Computed values

RuIrCuAl<sub>3</sub> (P2/m) / PBEsol / cell volume per atom 16.1 Å^3/atom
MoRhCu<sub>2</sub> (P4/mmm) / HSE06 (remark: doubtful: it relaxed to a cell whose proportions differ from the given one's by over 8%) / cell volume per atom 13.4 Å^3/atom
AlB<sub>5</sub>N<sub>6</sub> (P3m1), +2.25% (0001) biaxial strain / PBEsol / cell volume per atom 6.9 Å^3/atom
Nb4PdAg (Cmmm) / HISS+SOC / cell volume per atom 17.0 Å^3/atom
ScCd<sub>2</sub>BiO<sub>6</sub> (R3) / mBEEF / cell volume per atom 13.2 Å^3/atom
MoOCl4 (I4) / vdW-DF3-opt2 / cell volume per atom 22.6 Å^3/atom
NaLiSc<sub>2</sub>Te<sub>4</sub> (I-4) / mBEEF / cell volume per atom 36.6 Å^3/atom
Cu<sub>2</sub>ZnIn<sub>2</sub>Se<sub>3</sub>S<sub>2</sub> (Cm) / r2SCAN+D3(BJ)-ATM / cell volume per atom 22.5 Å^3/atom
ordered Na<sub>0.5</sub>Li<sub>0.5</sub>O (P-6m2) / r2SCAN / cell volume per atom 10.9 Å^3/atom
CrCo<sub>3</sub> (Pm-3m) / r2SCAN / cell volume per atom 11.6 Å^3/atom
Sc8CuRuRh2 (I4/mmm) / SOGGA11 / cell volume per atom 21.2 Å^3/atom
SnPb<sub>4</sub>SeTe<sub>4</sub> (C2/m), ε_[001] = +2%, uniaxial / MACE-MPA-0 (machine-learned potential) / cell volume per atom 34.0 Å^3/atom
Y<sub>6</sub>Al<sub>2</sub>O (Fm-3m) / MS-B86bl / cell volume per atom 24.7 Å^3/atom
Ti<sub>5</sub>Cu (Cmmm) / r2SCAN+rVV10 / cell volume per atom 16.0 Å^3/atom
ordered Mg<sub>0.5</sub>Cd<sub>0.5</sub>Te (P-4m2), external pressure of 0.5 GPa / PBEsol / cell volume per atom 33.4 Å^3/atom
WNb (P4<sub>2</sub>/mmc) / r2SCAN / cell volume per atom 17.1 Å^3/atom
ordered AlP<sub>0.8</sub>Sb<sub>0.2</sub> (I-4m2) / PBEsol+D3(BJ) / cell volume per atom 21.7 Å^3/atom
ordered Mg<sub>0.5</sub>Zn<sub>0.5</sub>Te (P-4m2), +1% (100) biaxial strain / r2SCAN / cell volume per atom 31.5 Å^3/atom
Ca<sub>3</sub>Cd<sub>2</sub> (P-3m1) / PBEsol / cell volume per atom 31.4 Å^3/atom
Mg<sub>3</sub>Sc<sub>6</sub>HfTi<sub>2</sub> (Cmmm) / HISS+SOC / cell volume per atom 22.8 Å^3/atom
K3RbAg2Sb2 (Pm) / MACE-MPA-0 (machine-learned potential) / cell volume per atom 35.8 Å^3/atom
Mn<sub>2</sub>AlGe (I4mm), ε_[110] = +1%, uniaxial / optPBE-vdW / cell volume per atom 13.8 Å^3/atom
Pb2Zn2Se3Te (Cm) / r2SCAN / cell volume per atom 29.0 Å^3/atom
Pb3Hg2SeTe4 (R-3m) / optB88-vdW / cell volume per atom 31.5 Å^3/atom
Ti<sub>2</sub>WZn (Fm-3m) / r2SCAN+SOC / cell volume per atom 15.5 Å^3/atom
SrIrZn2 (R3m), -4.5% biaxial strain in the (0001) plane / PBEsol / cell volume per atom 20.3 Å^3/atom
CoNiCuSn<sub>2</sub> (P3m1), +2% (11-20) biaxial strain / HSE06 / cell volume per atom 15.9 Å^3/atom
Cu2FeSiS4 (I-42m) / HISS (remark: not the ground state) / cell volume per atom 18.3 Å^3/atom
Cu2Si (Cmcm) / LDA / cell volume per atom 11.6 Å^3/atom
ordered Mg<sub>0.25</sub>Zn<sub>0.75</sub>Te (P-43m) / HSE06 / cell volume per atom 30.1 Å^3/atom
NbTi<sub>3</sub>C<sub>2</sub> (Pm) / HSEsol / cell volume per atom 13.0 Å^3/atom
Na<sub>2</sub>GeBr<sub>2</sub>Cl<sub>2</sub> (Cmmm), ε_[010] = +1%, uniaxial / rev-vdW-DF2 / cell volume per atom 26.8 Å^3/atom